Calculated properties

At the r²SCAN-D4//ωB97X-D3(BJ) level, the gas-phase dissociative electron attachment e⁻ + GaCl2(NMe3) → GaCl(NMe3)⁻ + Cl (remark: not checked against measurements) shows a thermochemical threshold energy at 0 K of 2.82 eV.

At the transition-state theory on optB88-vdW//r²SCAN+rVV10 level, tetrakis(dimethylamido)hafnium adsorbed on a full inhibitor layer of ethanol (bound by EtOH + OH* → C2H5O* + H2O; 4.1 per nm²), less one molecule per cell, on a-TiO2 (4.1 OH/nm²) (1.46 nm² supercell) (remark: not checked against measurements; one patch of a glass that a learned potential made; with estimated vibrations) shows a Arrhenius activation energy of molecular desorption (250 °C) of 1.78 eV, a log10 of the rate constant of molecular desorption in s⁻¹ (150 °C) of 1.7, a log10 of the rate constant of molecular desorption in s⁻¹ (250 °C) of 5.8 and a log10 of the rate constant of molecular desorption in s⁻¹ (350 °C) of 8.5.

At the ωB97X-D3(BJ) level, the gas-phase ligand-exchange reaction SnCl4 + BH3 → SnHCl3 + BH2Cl shows a Sn-H distance (new bond in the first product) of 1.69 Å, a Sn-H Mayer bond order (new bond in the first product) of 0.91 and a Hirshfeld charge on the Sn in the first product of 0.55 e.

At the RPBE//rev-vdW-DF2 level, dissociation of adsorbed Al(CH3)2ClF into Al(CH3)2Cl* and F* on Al-terminated RuAl(100) (remark: this method puts whole depositions too far uphill) shows a reaction energy (each species adsorbed separately) of 0.37 eV.

At the optB88-vdW//r²SCAN+rVV10 level, bis(cyclopentadienyl)ruthenium adsorbed on a full inhibitor layer of butanal (bound by butanal → C4H8O*; 0.9 per nm²) on a-Si3N4 with an areal density of 4.3 per nm² for NH2 and 4.3 per nm² for NH (1.16 nm² supercell) (remark: not checked against measurements; one patch of a glass that a learned potential made; the slab has a lower form) shows a molecular adsorption energy (negative if bound) of -1.06 eV.

According to ωB97M-V//ωB97X-D3(BJ), the gas-phase dissociative electron attachment e⁻ + Cu(OAc) → Cu⁻ + OAc (remark: not checked against measurements) has a thermochemical threshold energy at 0 K of 2.48 eV.

According to PBE0-D3(BJ)//ωB97X-D3(BJ), the polar dissociation of an isolated FeOCl2 molecule to FeCl2⁺ and O⁻ by electron impact (remark: not checked against measurements) has a thermochemical threshold energy at 0 K of 10.81 eV.

According to LAK on r²SCAN geometries, an In atom (bonded to 6 O; 2.61 Å from the defect) at interstitial H (charge +1; as a hydroxyl; nearest metals Zn at 2.3 Å, In at 2.5 Å, In at 2.6 Å, Ga at 2.8 Å and Zn at 3.0 Å) in amorphous InGaZnO4 (remark: such values missed their lab check, which had only other elements; a learned potential made the glass) has a quadrupole coupling C_Q of ¹¹⁵In of 126 MHz.

At the HSE06 level, the Cu(Ge) defect in diamond-cubic Ge (total magnetic moment 2 μB for q = -1 and 1 μB for q = -2) (remark: the spin is unsure; such energies were too low in their lab check) shows a vertical emission energy if radiative (electron capture at charge -1) of 0.37 eV, a vertical photoionization energy (electron release from charge -2) of 0.48 eV, a vertical emission energy if radiative (hole capture at charge -2) of 0.31 eV and a vertical photoionization energy (hole release from charge -1) of 0.42 eV.

According to ωB97X-D3(BJ), the TS for the homogeneous vapor-phase exchange of ligands that converts TaCl5 and Si2H6 into TaHCl4 and SiH3SiH2Cl (singlet PES) has a Ta-Cl distance (breaking bond) of 2.56 Å, a Ta-Cl Mayer bond order (breaking bond) of 0.51, a Si-H distance (breaking bond) of 1.79 Å, a Si-H Mayer bond order (breaking bond) of 0.32, a Ta-H distance (forming bond) of 1.81 Å and a Ta-H Mayer bond order (forming bond) of 0.58.

According to binary-encounter-Bethe (BEB) theory on Hartree-Fock orbitals with an ωB97M-V threshold, gaseous IrCp(PMe3) (name: (cyclopentadienyl)(trimethylphosphine)iridium) (remark: not checked against measurements; Hartree-Fock's electronic state may differ from DFT's) has a total electron-impact ionization cross section at 50 eV of 28.9 Å², a total electron-impact ionization cross section at 70 eV of 30.2 Å², a total electron-impact ionization cross section at 100 eV of 29.1 Å², a total electron-impact ionization cross section at 200 eV of 22.9 Å², a total electron-impact ionization cross section at 500 eV of 13.3 Å² and a total electron-impact ionization cross section at 1000 eV of 8.05 Å².

At the ωB97M-V//ωB97X-D3(BJ) level, the electron-induced ion-pair dissociation of gaseous BH2(CO) into CO⁺ and BH2⁻ (remark: not checked against measurements; unsure, as CCSD(T) disagrees; a ground state's spin is unsure) shows a thermochemical threshold energy at 0 K of 16.22 eV.